{"formula": "NiCuSb2", "sg": "P-3m1, trigonal", "xc": "DFT-r2SCAN", "remark": "not checked against measurements", "squared Drude plasma energy (along a) [eV²]": 44.8, "squared Drude plasma energy (along c) [eV²]": 26.9}
{"formula": "FeB-type TiSi", "sg": "Pnma", "xc": "DFT-r2SCAN", "remark": "not checked against measurements", "squared Drude plasma energy (along a) [eV²]": 5.83, "squared Drude plasma energy (along b) [eV²]": 6.24, "squared Drude plasma energy (along c) [eV²]": 6.03}
{"formula": "LaPd2Si2", "sg": "I4/mmm", "xc": "DFT-r2SCAN", "remark": "not checked against measurements", "squared Drude plasma energy (along a) [eV²]": 20.7, "squared Drude plasma energy (along c) [eV²]": 40.4}
{"formula": "fluorite-type PtIn2", "xc": "r2SCAN with spin–orbit coupling", "remark": "not checked against measurements", "squared Drude plasma energy [eV²]": 58.4}
{"formula": "LiRhGa2", "sg": "Fm-3m, cubic", "xc": "DFT-r2SCAN", "remark": "not checked against measurements", "squared Drude plasma energy [eV²]": 57.4}
{"formula": "CsCl-type LuPd", "xc": "DFT-r2SCAN", "remark": "not checked against measurements", "squared Drude plasma energy [eV²]": 51.1}
{"formula": "alpha-tantalum", "xc": "DFT-r2SCAN", "remark": "not checked against measurements", "squared Drude plasma energy [eV²]": 78.6}
{"formula": "nickeline (nickel arsenide)", "sg": "P63/mmc, hexagonal", "xc": "DFT-r2SCAN", "remark": "not checked against measurements; the lattice has imaginary phonons at 295 K in one or more functionals", "squared Drude plasma energy (along a) [eV²]": 42.5, "squared Drude plasma energy (along c) [eV²]": 47.2}
{"formula": "hexagonal Laves phase ScRu2", "xc": "DFT-r2SCAN", "remark": "not checked against measurements", "squared Drude plasma energy (along a) [eV²]": 13.6, "squared Drude plasma energy (along c) [eV²]": 23.9}
{"formula": "LiCu2Si", "sg": "Fm-3m, cubic", "xc": "DFT-PBEsol", "remark": "not checked against measurements", "squared Drude plasma energy [eV²]": 59.2}
{"formula": "tetragonal pentatungsten trisilicide", "xc": "DFT-PBEsol", "remark": "not checked against measurements", "squared Drude plasma energy (along a) [eV²]": 13.6, "squared Drude plasma energy (along c) [eV²]": 12.1}
{"formula": "auricupride (Cu3Au)", "xc": "DFT-PBEsol", "remark": "not checked against measurements", "squared Drude plasma energy [eV²]": 52.2}
{"formula": "NiAs-type IrSn", "xc": "r2SCAN with spin–orbit coupling", "remark": "not checked against measurements", "squared Drude plasma energy (along a) [eV²]": 43.2, "squared Drude plasma energy (along c) [eV²]": 23.0}
{"formula": "FeB-type hafnium monosilicide", "xc": "RPBE", "remark": "not checked against measurements", "squared Drude plasma energy (along a) [eV²]": 7.80, "squared Drude plasma energy (along b) [eV²]": 8.61, "squared Drude plasma energy (along c) [eV²]": 7.62}
{"formula": "Li2MgIn", "sg": "Fm-3m, cubic", "xc": "DFT-PBEsol", "remark": "not checked against measurements", "squared Drude plasma energy [eV²]": 43.9}
{"formula": "B2 RhBe", "xc": "RPBE", "remark": "not checked against measurements", "squared Drude plasma energy [eV²]": 69.8}
{"formula": "cubic Laves phase Al2Y", "xc": "DFT-PBEsol", "remark": "not checked against measurements", "squared Drude plasma energy [eV²]": 12.5}
{"formula": "LuNi4B", "sg": "P6/mmm, hexagonal", "xc": "RPBE", "remark": "not checked against measurements", "squared Drude plasma energy (along a) [eV²]": 7.84, "squared Drude plasma energy (along c) [eV²]": 22.1}
{"formula": "W2CoB2", "sg": "Immm, orthorhombic", "xc": "RPBE", "remark": "not checked against measurements", "squared Drude plasma energy (along a) [eV²]": 16.8, "squared Drude plasma energy (along b) [eV²]": 23.3, "squared Drude plasma energy (along c) [eV²]": 12.8}
{"formula": "4H-silver", "xc": "RPBE", "remark": "not checked against measurements", "squared Drude plasma energy (along a) [eV²]": 75.6, "squared Drude plasma energy (along c) [eV²]": 76.4}
{"formula": "B2 PdAl", "sg": "Pm-3m, cubic", "xc": "DFT-r2SCAN", "remark": "not checked against measurements", "squared Drude plasma energy [eV²]": 68.7}
{"formula": "ZrSi2", "sg": "Cmcm", "xc": "DFT-PBEsol", "remark": "not checked against measurements", "squared Drude plasma energy (along a) [eV²]": 14.8, "squared Drude plasma energy (along b) [eV²]": 6.75, "squared Drude plasma energy (along c) [eV²]": 17.4}
{"formula": "D022 niobium trialuminide", "case": "Strukturbericht D0_22", "xc": "RPBE", "remark": "not checked against measurements", "squared Drude plasma energy (along a) [eV²]": 2.41, "squared Drude plasma energy (along c) [eV²]": 3.00}
{"formula": "L21 MgNi2Sn", "xc": "DFT-r2SCAN", "remark": "not checked against measurements", "squared Drude plasma energy [eV²]": 42.7}
{"formula": "MoIr3", "sg": "P63/mmc", "xc": "DFT-r2SCAN", "remark": "not checked against measurements", "squared Drude plasma energy (along a) [eV²]": 30.1, "squared Drude plasma energy (along c) [eV²]": 32.1}
{"formula": "Mg2Ni3P", "sg": "R-3m", "xc": "DFT-r2SCAN", "remark": "not checked against measurements", "squared Drude plasma energy (along a) [eV²]": 13.5, "squared Drude plasma energy (along c) [eV²]": 49.5}
{"formula": "LiAg2Ge", "sg": "Fm-3m, cubic", "xc": "RPBE", "remark": "not checked against measurements", "squared Drude plasma energy [eV²]": 36.1}
{"formula": "face-centered cubic lithium", "xc": "DFT-PBEsol", "remark": "not checked against measurements", "squared Drude plasma energy [eV²]": 44.1}
{"formula": "L10 titanium aluminide", "xc": "DFT-r2SCAN", "remark": "not checked against measurements", "squared Drude plasma energy (along a) [eV²]": 27.1, "squared Drude plasma energy (along c) [eV²]": 21.2}
{"formula": "Heusler MgNi2In", "xc": "DFT-PBEsol", "remark": "not checked against measurements", "squared Drude plasma energy [eV²]": 43.7}
{"formula": "titanium tin carbide MAX phase", "xc": "r2SCAN with spin–orbit coupling", "remark": "not checked against measurements", "squared Drude plasma energy (along a) [eV²]": 26.6, "squared Drude plasma energy (along c) [eV²]": 10.2}
{"formula": "Cu3Sn", "sg": "P63/mmc, hexagonal", "xc": "RPBE", "remark": "not checked against measurements", "squared Drude plasma energy (along a) [eV²]": 46.5, "squared Drude plasma energy (along c) [eV²]": 48.2}